{"compound": "the gas-phase dissociative ionization e⁻ + Y(OAc)3 → Y(OAc)2 + OAc⁺ (rearranged) + 2 e⁻", "method": "ωB97M-V//ωB97X-D3(BJ)", "remark": "not checked against measurements", "thermochemical onset at 0 K [eV]": 13.87}
{"compound": "In(acac)3 adsorbed on hydroxylated bixbyite In2O3(111), with 3.4 bridging OH per nm²", "system": "coverage 0.56 per nm², intact", "method": "r²SCAN+rVV10", "remark": "partly dissociated, with a bond stretched by over 18%; a bond of the surface opens", "net Bader charge of the adsorbate [e]": -0.10, "change in vacuum level on adsorption [eV]": -0.31}
{"compound": "polar Pca2_1 Hf0.5Zr0.5O2(001) slab between the (110) faces of two tungsten electrodes shorted together", "system": "8 cation planes thick, ordered alloy, bcc W strained to fit the film, abrupt single-domain model, polarization counted from cubic fluorite, with 1/2 O removed and 1/2 N added for each outermost cation at its top interface, polarized toward the top interface", "method": "RPBE on r²SCAN+rVV10 geometries", "remark": "not checked against measurements", "out-of-plane electric field E_film (negative if opposed to the polarization P) [MV/cm]": -1.1}
{"compound": "added carbon atom in amorphous Ti47N33O20", "system": "in one cell, at the highest saddle of the easiest endless path, with nearby atoms N 1.83, Ti 1.95, Ti 1.96, Ti 2.11, Ti 2.13 Å away", "method": "r2SCAN", "remark": "a learned potential made the glass", "AIM charge of C [e]": -1.21, "estimated partial volume per C atom [Å^3]": 10.9, "max. host atom displacement (O moves most) [Å]": 1.38}
{"compound": "the reaction NHN* → NH* + N* on Rh(100)", "method": "r²SCAN+rVV10//rev-vdW-DF2", "remark": "not checked against measurements", "reaction energy at infinite separation of the adsorbed species [eV]": -1.06}
{"compound": "HfO2/SiO2 dielectric stack on the (001) surface of Si0.5Ge0.5 constrained in plane to the Si lattice constant", "system": "Si atom (bonded to 1 H at 1.63 Å, 3 Ge at 2.36 to 2.53 Å and 1 Si at 2.37 Å; bonded to the added H; 6.2 Å into the Si0.5Ge0.5 from the Si0.5Ge0.5/SiO2 interface at the channel's upper face) at interstitial H (charge -1; 7.2 Å into the Si0.5Ge0.5 from the Si0.5Ge0.5/SiO2 interface at the channel's upper face) in a stack", "method": "r²SCAN ΔSCF on HSE06 geometries", "remark": "atoms' shifts narrowly missed their lab check; one small model of the interface; the alloy is an ordered stand-in; the frozen core made Si's shifts 12% too large in test molecules", "Si 2p binding energy minus its average over interior sites of the Si0.5Ge0.5 without the defect [eV]": -0.40}
{"compound": "(101) surface of α-cristobalite SiO2 with 4.9 Q³ silanols per nm²", "system": "reaction O-H* + BCl3 + pyridine → O-BCl2* + pyridine·HCl (first ligand exchange), lateral cell size 1.63 nm²", "method": "r²SCAN+rVV10", "remark": "this method missed its lab check on barriers; a higher saddle may lie on the way; the saddle covers only a later part of the step; the saddle covers only part of the step", "reverse barrier from the adsorbed products [eV]": 0.05}
{"compound": "α-Al2O3", "system": "complex formed by a Ge-for-Al substitution and a Si-for-Al substitution, charge +1, spin 1/2, about C1 symmetry, nucleus: O with 3 Al at 1.85 to 2.00 Å and 1 Ge at 1.87 Å, 1.87 Å from the atom with the most spin", "method": "r²SCAN on HSE06 geometries", "remark": "this charge is never the stable one; in a test radical the isotropic part was over 25% off the all-electron value", "isotropic ¹⁷O hyperfine constant A_iso [MHz]": -96.7, "axial component of the ¹⁷O hyperfine tensor, (A∥ − A_iso)/2 [MHz]": -14.3}